Computed values

amorphous InGaZnO4, O atom (bonded to 1 In, 1 Ga and 1 Zn; 1.94 Å from the defect) at interstitial H (charge +1; as a hydroxyl; nearest metals Ga at 2.3 Å, Zn at 2.5 Å, Zn at 2.5 Å, In at 2.6 Å and Zn at 2.7 Å); DFT (r2SCAN) (remark: not checked against measurements; a learned potential made the glass; without the cell's charged background, about 0.2 eV higher per unit of positive charge; with the core hole its sign may differ); initial-state O 1s binding-energy shift (relative to its element's mean in the defect-free film): 0.21 eV; initial-state O 1s binding-energy shift (relative to the same atom without the defect): 0.19 eV
O at the Σ11 (113)[1-10] symmetric tilt grain boundary in fcc Cu, GB solute coverage = 1.18 atoms nm⁻²; DFT (PBEsol) (remark: the same calculation in r2SCAN missed its lab check); segregation energy from its most stable site in bulk Cu (negative if bound) (most stable site): -0.74 eV
Ti(CH3NCH2) adsorbed on N/Ti-terminated TiN(100); rev-vdW-DF2; longest C-N bond length within the adsorbate: 1.44 Å; Ti-H bond length within the adsorbate: 2.13 Å
one molybdenum atom on free-standing monolayer 1H-MoTe<sub>2</sub> with oxygen in place of one tellurium of the upper face, in its most strongly bound position; r2SCAN+rVV10; shortest Mo-Te distance: 2.68 Å
gas-phase oxidative addition Ir(EtCp) + CH4 → IrH(EtCp)(CH3); transition-state theory with Eckart tunneling on ωB97M-V//ωB97X-D3(BJ) (remark: this method missed its lab check on rates; needs a change of spin, so may be far slower; overstated, as the saddle lies below the reactants; may be far slower at low pressure; strong spin-orbit coupling is left out); log10 of the rate constant in cm³ molecule⁻¹ s⁻¹ (100 °C, singlet path, high-pressure limit): -9.3; log10 of the rate constant in cm³ molecule⁻¹ s⁻¹ (200 °C, singlet path, high-pressure limit): -9.3; log10 of the rate constant in cm³ molecule⁻¹ s⁻¹ (300 °C, singlet path, high-pressure limit): -9.7; log10 of the rate constant in cm³ molecule⁻¹ s⁻¹ (400 °C, singlet path, high-pressure limit): -10.2
glassy Zr<sub>2</sub>Al<sub>2</sub>O<sub>7</sub>, one He atom, at one supercell's bottleneck, ringed by 2 Al, 2 Zr and 4 O atoms and centred 1.61 Å from the nearest atom of the empty host, with a closest He–O contact of 2.04 Å; r2SCAN+rVV10 (remark: not checked against measurements; a learned potential made the glass; bonds of the glass change); barrier to permeation (highest point of the easiest path through the glass, relative to the free gas): 2.09 eV; barrier to diffusion (highest point of the easiest path through the glass, relative to the lowest site): 1.98 eV; zero-point correction to the barrier to permeation: 0.09 eV
aqueous [Ga(OH)(H2O)5]²⁺, octahedral, singlet; ωB97M-V/SMD//B3LYP-D4 with no outer waters; intrinsic atomic orbital charge on Ga: 1.39 e; mean intrinsic atomic orbital charge per water ligand: 0.23 e; intrinsic atomic orbital charge on the hydroxide ligand: -0.55 e; intrinsic atomic orbital charge on the most positive H: 0.453 e
gaseous RuO3⁻, doublet, anion of: ruthenium trioxide; B2GP-PLYP-D3(BJ)//ωB97X-D3(BJ) (remark: spin-contaminated); electronic energy of the quartet relative to the doublet: 0.45 eV